At the LDA+SOC level, CaCo2AsP in I4mm, #107 shows a total magnetic moment per atom of 0.21 μ_B/atom.

According to r²SCAN, CoAgAl5 in R3m (remark: doubtful: two programs disagree under PBEsol) has a total magnetic moment per atom of 0.13 μ_B/atom.

At the GGA-PBEsol level, Mn4FeRu3Ni4Ga4 in P-43m, #215 shows a total magnetic moment per atom of 1.00 μ_B/atom.

At the HSE12s level, AgCrP2S6 in P2/c (+1.2% uniaxial strain along [001]) (remark: not the ground state) shows a total magnetic moment per atom of 0.30 μ_B/atom.